Calculations on the band of the bend of OH bonded to Hf and Si (one mode per cell) at the reacting site before the step O-Hf(OMe)3* + H2O → O-Hf(OH)(OMe)2* + MeOH (earlier: Hf(OMe)4 monomer binds at O-H and loses OMe as MeOH) on hydroxylated α-cristobalite SiO2(101) (single silanols, 4.9 OH/nm²) (cell covering 1.6 square nanometres) with DFT-PBEsol (remark: such values missed their lab check in r2SCAN+rVV10) yield a harmonic wavenumber of 913 cm-1.